Simulation summary

[r²SCAN+rVV10] shorted MIM capacitor with a wurtzite Al₀.₆₇Sc₀.₃₃N(0001) dielectric and Pt(111) electrodes, 8 cation planes thick, ordered alloy with zigzag chains of the rarer cation, fcc Pt strained to fit the film, abrupt single-domain model, polarized from bottom to top, with one added N atom in the layer of cation plane 2 from the bottom, one per 55 Å², neutral cell, planes counted from the interface that the polarization points away from (remark: not checked against measurements): out-of-plane polar cation–anion displacement in cation layer 7 = 0.50 Å, out-of-plane polar cation–anion displacement in cation layer 8 = 0.55 Å
[r²SCAN+rVV10] zero-bias junction of w-Al₀.₈₆B₀.₁₄N(0001) with Ta-terminated TaN(111) on both sides, 8-cation-plane film, zigzag-chain ordered alloy, rock-salt TaN electrodes strained in-plane to match the film, single domain, plane 1 at the interface that P points away from (remark: not checked against measurements; an interface reacted): out-of-plane polar cation–anion displacement in cation layer 7 = 0.56 Å, out-of-plane polar cation–anion displacement in cation layer 8 = 0.53 Å
[r²SCAN+rVV10] zero-bias junction of w-Al₀.₆₇Sc₀.₃₃N(0001) with Si-terminated CoSi₂(111) on both sides, 8 cation planes thick, ordered alloy with zigzag chains of the rarer cation, fluorite-type CoSi2 strained to fit the film, abrupt single-domain model, polarized from bottom to top, with one N vacancy in the outermost layer at the bottom interface, one per 83 Å², neutral cell, planes counted from the interface that the polarization points away from (remark: not checked against measurements; an electrode reconstructed): out-of-plane polar cation–anion displacement in cation layer 7 = 0.50 Å, out-of-plane polar cation–anion displacement in cation layer 8 = 0.55 Å
[r²SCAN+rVV10] t-PbZr₀.₅Ti₀.₅O₃(001) (space group P4mm) between TiC(001) electrodes in short circuit, 16 cation planes thick, ending in (Zr,Ti)O2 below and PbO above, ordered alloy, rock-salt TiC strained to fit the film, abrupt single-domain model, polarized toward the top interface, planes counted from the interface that the polarization points away from (remark: not checked against measurements; the electrode is strained by up to 7.7%): out-of-plane polar cation–anion displacement in cation layer 7 = 0.32 Å, out-of-plane polar cation–anion displacement in cation layer 8 = 0.42 Å, out-of-plane polar cation–anion displacement in cation layer 9 = 0.32 Å, out-of-plane polar cation–anion displacement in cation layer 10 = 0.42 Å, out-of-plane polar cation–anion displacement in cation layer 11 = 0.32 Å, out-of-plane polar cation–anion displacement in cation layer 12 = 0.42 Å